Simulation summary

CdAt2 [P6_3mc] / rev-vdW-DF2 / volume: 38.9 Å³ per atom
C24H12F6 [P-1] / HSE06+D3(BJ) / calculated smallest direct gap: 2.431 eV
ordered InP0.875As0.125 [Fmm2] / MACE-MPA-0+D3(BJ) (machine-learned potential) / lowest optical phonon at the zone centre (negative if imaginary): 56.51 cm⁻¹
In5AlP4Sb2 [Cm], -1% uniaxial strain along [010] / hybrid DFT (HSE06) / calculated smallest direct gap: 0.403 eV
IrSbSe [P21/c] / DFT (PBEsol) / formation energy: -0.46 eV per atom
Ta5WCo6 [Immm] / r²SCAN+rVV10 (remark: doubtful: a missing or small moment may come from starting with too little spin, or none) / density of states within about 0.4 eV of the Fermi level: 0.898 states/eV per atom
intermetallic Ag3Ni [P4/mmm] / PET-OMat-S (machine-learned potential) (remark: without LO-TO splitting) / highest zone-center phonon: 204 cm⁻¹
C3Si [Pmma], +3% biaxial strain in the (001) plane / DFT (LDA) / energy relative to the unstrained cell: 26.75 meV/atom / mean in-plane stress, positive in tension: 17.17 GPa
LaInO3 [Pm-3m] / DFT (PBEsol) / median energy of the optical transitions: 6.316 eV
intermetallic Y2Ni2Ga3 [C2/m] / vdW-DF-C09 (remark: doubtful: it includes the strain energy of another functional's geometry) / formation energy: -0.63 eV per atom
Na2BeGeP2 [P3m1] / AK13 (remark: doubtful) / electron effective mass: 0.58 electron masses
n-decane (C10H22) / HISS (remark: doubtful) / hole mass (harmonic mean over directions): 2.386 m_e
RbCuGeF6 [P312] / PET-MAD-S 1.6 (machine-learned potential) / elastic constant C44: 12.94 GPa / Poisson's ratio (Hill average): 0.416 / longitudinal speed of sound in a polycrystal: 3.298 km/s / transverse speed of sound in a polycrystal: 1.251 km/s / elastic Debye temperature: 164.3 K
CsKOsO4 (cesium potassium osmium oxide) [I-4] / DFT (PBEsol) / volume: 25.2 Å³ per atom
intermetallic Nb2V3Mo [R-3m] / hybrid DFT (HSE06) / volume: 15.4 Å³ per atom
ordered YNi4Si0.5Ge0.5 [Immm], +1% biaxial strain in the (001) plane / DFT (r2SCAN) / longest distance from Ni to its first shell of neighbours: 2.919 Å / strain normal to the (001) plane: -0.766 %
intermetallic FeCo3Pd [P-1], P-1 order with 75% unlike pairs / DFT (PBEsol) / density of states within about 0.4 eV of the Fermi level: 1.038 states/eV per atom / spin polarisation near the Fermi level: -58.24 % / largest spin moment on one atom: 2.696 μB / energy relative to the Cm order: -12.47 meV/atom
Ag2UF6 (silver uranium fluoride) [P-62m] / DFT (r2SCAN) / formation energy: -2.77 eV per atom
CdSnBr6 (cadmium tin bromide) [P3] / DFT (PBEsol) / calculated band gap: 0.58 eV
Nb3TeCl7 [P3m1] / HSE06+D3(BJ) / calculated band gap: 1.61 eV
CS2 (carbon bisulfide) [Cmce], at 1 GPa / HSE06+D3 / calculated smallest direct gap: 3.864 eV / hole mass (harmonic mean over directions): 1.149 m_e / median energy of the optical transitions: 5.262 eV
SrNbNO2 [Ima2] / PBEsol+DMFT / largest lasting moment of a d shell in the paramagnet: 0.052 μB / largest instantaneous moment of a d shell: 1.469 μB
ordered Hf0.5Zr0.5Ga [C2], -3% biaxial strain in the (100) plane / SevenNet-0 (machine-learned potential) / volume: 18.6 Å³ per atom
intermetallic RuAlCo [Pmm2] / PET-OMat-S (machine-learned potential) (remark: not the ground state) / volume: 12.5 Å³ per atom
Be2Sn2P3Bi [C2] / DFT (PBEsol) / bulk modulus: 68 GPa
intermetallic Rh2RuAl4 [R3m], -1% biaxial strain in the (0001) plane / DFT (r2SCAN) / volume: 14.2 Å³ per atom
TaAsS [Immm] / hybrid DFT (HSE06) / calculated band gap: 0.00 eV
Mg7Cd [P-6m2] / SCAN / formation energy: -0.06 eV per atom
Zn2STe [I-42d] / hybrid DFT (HSE06) / calculated band gap: 2.50 eV; vs experiment: ZnS0.5Te0.5 (alloy): band gap 2.36 eV
ordered In0.125Ga0.375Al0.5N [P3m1], at 3 GPa / hybrid DFT (HSE06) / volume: 11.2 Å³ per atom
La2Hf2O7 (LHO) [P2_1] / DFT (r2SCAN) (remark: doubtful: two programs disagree under PBEsol) / formation energy: -3.81 eV per atom
CeP5 [P21/m] / BEEF-vdW / density of states within about 0.4 eV of the Fermi level: 0.930 states/eV per atom / spin polarisation near the Fermi level: 81.81 % / largest spin moment on one atom: 0.922 μB